With MS-PBEl, we obtain for Al6Ti4WMo (Cm) (remark: doubtful: it includes the strain energy of another functional's geometry) an enthalpy of mixing ΔH_mix from the Amm2 end members WTi2Al3 and MoTi2Al3 of -0.050 meV/atom.